First-principles data

Q: What does r²SCAN give for TiV2C2(001) surface (space group Immm, #71) (terminated by half a plane of Ti over C)?
A: The work function is 2.64 eV.

Task: estimate the r²SCAN result for A15 Cr3Ge(110) surface (terminated by half a plane of Cr over Cr and Cr).
Answer: work function 4.27 eV

Q: What does r²SCAN give for Ba2MgIn7(001) surface (space group P-4m2, #115) (terminated by Ba over In)?
A: The work function is 2.08 eV.

Task: estimate the r²SCAN result for cobalt disulfide(100) surface (space group Pa-3, #205) (terminated by S over Co).
Answer: work function 4.75 eV

Q: What does r²SCAN give for SrPt2Ge2(001) surface (space group P4/nmm, #129) (terminated by half a plane of Sr over Ge)?
A: The work function is 1.71 eV.

Q: What does r²SCAN give for rhombohedral dichromium triselenide(0001) surface (terminated by Cr over 3 Se)?
A: The work function is 3.72 eV.

Q: What does r²SCAN give for Y3Mg3RhCuZn(11-20) surface (space group P-6, #174) (terminated by Mg over Y)?
A: The work function is 3.17 eV.

Q: What does r2SCAN+rVV10 give for AgNTe2(101) surface (space group Cmmm, #65) (terminated by 2 Te over 2 Ag)?
A: The work function is 4.82 eV.

Q: What does r²SCAN give for LaZn2InAl(001) surface (space group I-4m2, #119) (terminated by La over Zn)?
A: The work function is 2.36 eV.

Q: What does r²SCAN give for LaNiPdSi2(101) surface (space group I-4m2, #119) (terminated by half a plane of La over Pd)?
A: The work function is 2.61 eV.

Task: estimate the r²SCAN result for the (114) surface of La3Pd4Si4 (space group Immm) (ending in Si over Si and LaPd).
Answer: work function 3.54 eV

Q: What does r²SCAN give for the (101) surface of Li3Sr3Ni4N4 (space group Immm) (ending in half a plane of Sr over Li)?
A: The work function is 2.85 eV.